GdCo5 (P6/mmm) | SCAN | density of states within about 0.2 eV of the Fermi level: 1.158 states/eV per atom | spin polarisation near the Fermi level: -77.15 % | largest spin moment on one atom: 6.717 μB